DFT results

formula	space group	system	theory	remark	result
W$_{2}$Nb	Cmcm, orthorhombic	-	r2SCAN+SOC	-	DOS near E$_{F}$ (about ±0.2 eV) 0.404 states/eV per atom
Rb$_{2}$AgTlF$_{6}$	C2/m, monoclinic	uniaxial strain ε = +2% along [100]	DFT-r2SCAN	doubtful	directional harmonic mean hole mass ⟨1/m$_{h}$*⟩⁻¹ 1.825 m_0
Fe$_{2}$PtAgNi$_{4}$	P4/mmm, tetragonal	-	DFT (LDA)	-	orbital magnetic moment μ$_{L}$ of the most magnetic species 0.086 μB; Poisson's ratio (Hill) 0.315; longitudinal sound velocity v$_{l}$ (polycrystalline) 5.589 km/s; aggregate shear-wave velocity V$_{S}$ 2.905 km/s; Θ$_{D}$ (elastic) 426.6 K
ScSn$_{2}$N$_{3}$	P$\bar{3}$m1, trigonal	-	DFT-r2SCAN	-	ρ 6.784 g/cm^3; average nearest-neighbor distance 2.339 angstrom; lattice parameter a 3.324 angstrom; unit cell dimension c 8.296 angstrom; average nearest-neighbor distance at the 6-coordinate Sn site 2.408 angstrom
IrCoGa$_{2}$	P4/mmm, tetragonal	-	MACE-MPA-0 (machine-learned potential)	-	volume per atom 13.1 Å^3/atom
lanthanum zirconate	C2/m, monoclinic	+3% biaxial strain in (001), no Poisson relaxation	HSE06+BSE	-	BSE refractive index at 589 nm 1.980
MgTiCdGa	Pmmm, orthorhombic	(010)-plane biaxial strain: -1.5%	vdW-DF2	-	DOS near E$_{F}$ (about ±0.2 eV) 0.576 states/eV per atom; ⟨v$_{F}$⟩ 3.737 10⁵ m/s; total energy per atom referenced to zero strain 3.694 meV atom⁻¹; avg. in-plane stress (+ = tension) -1.928 GPa
Cr$_{4}$Cu$_{2}$CN	Pmm2, orthorhombic	uniaxial strain ε = +0.75% along [001]	DFT-r2SCAN	doubtful	magnetic moment 0.11 μB per atom